Simulation summary

According to DFT (r2SCAN), Bi2Ga6KRh4Ru4 in P4/mmm, No. 123 has a modulus of rigidity (G) of 41 GPa and a tensile modulus of 102 GPa.
According to r2SCAN+rVV10, Mg4NiTe4 in R3m, No. 160 has an incompressibility of 41 GPa.
According to hybrid DFT (HSE06), Ba2S4Ti in Pnma, No. 62 has a calculated energy gap of 3.0 eV.
According to r2SCAN+rVV10, 3R-ZrCl2 in R3m has a net magnetic moment μ of 0.0 μ_B/atom.